formula & space group & case & functional & remark & formation energy [eV] \\
\hline
Pd6 Sb4 Sr1 & P$\bar{6}$m2 & neutral point defect V$_\text{Pd}$ (11-fold site), 33-atom supercell, elemental reference states & SevenNet-l3i5 (machine-learned potential) & - & 0.8 \\
MgHgTe2 & P-4m2 & neutral H interstitial, 32-atom cell, from the pure elements & PET-OMat-S (machine-learned potential) & - & 0.9 \\
Cr1 O4 Sc1 Zn1 & Imma & neutral point defect Zn$_\text{Cr}$, 28-atom supercell, elemental reference states & r2SCAN meta-GGA & - & 3.1 \\
Mg1 Pt2 Sn1 Sr1 & I$\bar{4}$m2 & neutral point defect Mg$_\text{Pt}$, 25-atom supercell, elemental reference states & r2SCAN+SOC & doubtful: it includes the strain energy of another functional's geometry & 1.8 \\
As1 Au1 Ca1 & P6$_{3}$mc & neutral point defect As$_\text{Au}$, 24-atom supercell, elemental reference states & GGA-PBEsol & - & 1.4 \\
TiCu2Al3 & Pm & neutral Cu vacancy (9-fold site), 24-atom cell, from the pure elements & MS-B86bl & doubtful: it includes the strain energy of another functional's geometry & 1.0 \\
Cl2 Fe2 O4 Sr3 & I4/mmm & neutral point defect H$_\text{i}$, 33-atom supercell, elemental reference states & GGA-PBEsol & - & 1.2 \\
Ag4 Au1 In7 & Amm2 & neutral point defect Au$_\text{In}$ (10-fold site), 24-atom supercell, elemental reference states & GGA-PBEsol & - & 0.0 \\
Rh3 Zn2 Zr1 & P$\bar{3}$m1 & neutral point defect Zn$_\text{Zr}$, 36-atom supercell, elemental reference states & PET-OMat-S (machine-learned potential) & - & 1.4 \\
Ga3AlP3As & Pmm2 & neutral As vacancy, 32-atom cell, from the pure elements & HSE06 hybrid DFT & doubtful: it includes the strain energy of another functional's geometry & 3.8 \\
Hf1 Ir1 Pd1 Sc1 & F$\bar{4}$3m & neutral point defect Hf$_\text{Pd}$, 32-atom supercell, elemental reference states & PET-MAD-S 1.6 (machine-learned potential) & - & 2.1 \\
P2 Rh5 Y2 & P4/mmm & neutral point defect V$_\text{Y}$ (16-fold site), 36-atom supercell, elemental reference states & r2SCAN meta-GGA & - & 4.9 \\
InGa3Al3Sb7 & P1 & neutral O interstitial, 28-atom cell, from the pure elements & r2SCAN meta-GGA & - & -2.2 \\
Au1 Ga5 La1 & P4/mmm & neutral point defect V$_\text{Au}$, 28-atom supercell, elemental reference states & PET-OMat-S (machine-learned potential) & - & 1.4 \\
Cd1 Se3 Zn2 & I$\bar{4}$m2 & neutral point defect Cd$_\text{i}$, 30-atom supercell, elemental reference states & HSE06 hybrid DFT & - & 3.0 \\
Ba2GaAl & R3m & neutral Ga vacancy, 28-atom cell, from the pure elements & HSE06 hybrid DFT & doubtful: it includes the strain energy of another functional's geometry & 2.4 \\
Mo1 Nb2 Se8 W1 & P1 & neutral point defect V$_\text{Nb}$ (site 1 of 2), 24-atom supercell, elemental reference states & optB88-vdW & doubtful: it includes the strain energy of another functional's geometry & 4.7 \\
bismuth sulfide & P$\bar{1}$ & neutral point defect V$_\text{Bi}$ (site 1 of 3), Bi-rich limit, 30-atom supercell & HSE06 hybrid DFT & doubtful: it includes the strain energy of another functional's geometry & 2.8 \\
As1 Cr1 Sb4 Zr10 & C2 & neutral point defect V$_\text{Zr}$ (6-fold site), 32-atom supercell, elemental reference states & MACE-MPA-0 (machine-learned potential) & - & 1.0 \\
Zn7S4Te3 & R3m & neutral S vacancy (site 2 of 4), 42-atom cell, from the pure elements & optPBE-vdW & doubtful: it includes the strain energy of another functional's geometry & 3.6 \\
Cu2 Ge1 Pd6 & P$\bar{6}$2m & neutral point defect O$_\text{i}$, 27-atom supercell, elemental reference states & HSE06 hybrid DFT & doubtful: it includes the strain energy of another functional's geometry & 0.8 \\
Pb1 Te2 Zn1 & - & neutral point defect V$_\text{Te}$ (next to 3 Pb) in a sheet, 36-atom supercell, elemental reference states & PBEsol+D3 & doubtful: it includes the strain energy of another functional's geometry & 1.6 \\
Al2 Mg1 Se4 & I$\bar{4}$ & neutral point defect V$_\text{Al}$ (site 1 of 2), 35-atom supercell, elemental reference states & r2SCAN+rVV10 & doubtful: it includes the strain energy of another functional's geometry & 5.7 \\
cubic La2O3 & Ia-3 & neutral La vacancy (site 2 of 2), 40-atom cell, La-rich & GGA-PBEsol & - & 12.9 \\